Calculated properties

Crystal  System  Theory  Remark  Result
amorphous SiO2 with 4.1 OH per nm²  pentakis(dimethylamido)tantalum adsorbed on a full inhibitor layer of acetic acid (bound by AcOH + OH* → C2H3O2* + H2O; 3.4 per nm²), 1.45 nm² cell, gas at 10 Pa  transition-state theory on optB88-vdW//r²SCAN+rVV10  not checked against measurements; one patch of a glass that a learned potential made; the slab has a lower form; with estimated vibrations  log10 of the equilibrium fractional coverage by the intact molecule, ignoring reactions (250 °C) -9.5
NH$_{2}$/NH-terminated amorphous Si$_{3}$N$_{4}$ (4.3 NH$_{2}$/nm², 4.3 NH/nm²)  MoO2Cl2 adsorbed on a full inhibitor layer of trichloro(propyl)silane (bound by Si(nPr)Cl3 + H* → SiC3H7Cl2* + HCl; 2.6 per nm²), 1.16 nm² surface unit cell, gas-phase pressure of 10 Pa  transition-state theory on r²SCAN+rVV10  not checked against measurements; one patch of a glass that a learned potential made; the slab has a lower form; with estimated vibrations  log10 of the equilibrium fractional coverage by the intact molecule, ignoring reactions (400 °C) -9.2